Computed values

With DFT-r2SCAN, we obtain for a (221)-oriented surface of CuWO4 in P-1 (terminated by 2 O over CuO, from the bulk band edges) a valence band maximum below the vacuum level of 7.57 eV.
Calculations on a (100)-oriented surface of half-Heusler YPdSb (terminated by Pd over YSb, from the bulk band edges) with DFT-r2SCAN yield a valence band maximum below the vacuum level of 3.69 eV.
With r2SCAN+rVV10, we obtain for the (60-1) surface of SrBi2O4 in C2/m (ending in Bi over O (out of 4 O), half a plane of O, Bi, Sr, Bi, half a plane of O, 3 O (out of 4 O), Bi and Sr, from the bulk band edges) a valence band maximum below the vacuum level of 5.10 eV.
Calculations on a (001)-oriented surface of Ba4Mn3O10 in Cmce (terminated by half a layer of O over BaMnO2, Ba, 2 O, Mn, 2 O, Ba, BaMnO2, 2 O and Mn, from the bulk band edges) with DFT-HSE06 yield a valence band maximum below the vacuum level of 6.54 eV.
With r2SCAN+U, we obtain for a (10-1)-oriented surface of Fe2B2O5 in P-1 (terminated by O over Fe, B and 2 O, from the bulk band edges) a valence band maximum below the vacuum level of 5.01 eV.
With DFT-HSE06, we obtain for a (101)-oriented surface of δ-GeS2 (terminated by S over S and Ge, from the bulk band edges) a valence band maximum below the vacuum level of 7.07 eV.
Calculations on a (31-1)-oriented surface of Ca2Mn3O8 in C2/m (terminated by 2 O over Mn, from the bulk band edges) with DFT-HSE06 yield a valence band maximum below the vacuum level of 7.33 eV.
With r2SCAN+U, we obtain for a (31-1)-oriented surface of Ni2Mn3O8 in C2/m (terminated by O over MnO2, from the bulk band edges) a valence band maximum below the vacuum level of 6.86 eV.
With DFT-HSE06, we obtain for a (101)-oriented surface of BaHfTe3 in Pnma (terminated by half a layer of Te over Ba, from the bulk band edges) a valence band maximum below the vacuum level of 4.66 eV.
Calculations on a (0001)-oriented surface of Ca4GeSi in R-3m (terminated by Ca over Ge, from the bulk band edges) with DFT-HSE06 yield a valence band maximum below the vacuum level of 3.16 eV.
With DFT-r2SCAN, we obtain for the (010) surface of Y2MnS4 in Cmc21 (ending in S over S and Y, from the bulk band edges) a valence band maximum below the vacuum level of 5.96 eV.
With DFT-HSE06, we obtain for a (11-24)-oriented surface of Sr2CuAgAs2 in P-6m2 (terminated by Sr2CuAgAs2 over Sr2CuAgAs2, from the bulk band edges) a valence band maximum below the vacuum level of 3.21 eV.